Calculations on the lead tin sulfide PbSnS₂ in Pmc2₁ with r2SCAN+rVV10 yield a low-frequency dielectric constant of 34.0.
Calculations on the cesium lutetium sulfide CsLuS₂ in R3̄m with r2SCAN+rVV10 yield a low-frequency dielectric constant of 11.4.
With r2SCAN+rVV10, we obtain for Li2Si2O5 in Ccc2 a low-frequency dielectric constant of 4.9.
Calculations on Ca₂TiGeO₆ in P2₁/c with DFT (r2SCAN) yield a low-frequency dielectric constant of 79.2.
Calculations on the rubidium lithium aluminum fluoride Rb₂LiAlF₆ in R3̄m with DFT (r2SCAN) yield a low-frequency dielectric constant of 8.4.
With r2SCAN+rVV10, we obtain for Cs₂AlBS₄ in Fddd a low-frequency dielectric constant of 8.4.
With r2SCAN+rVV10, we obtain for W(BO₃)₂ in P3̄ a low-frequency dielectric constant of 12.3.
Calculations on PtSiS in P2₁3 with DFT (r2SCAN) yield a low-frequency dielectric constant of 18.5.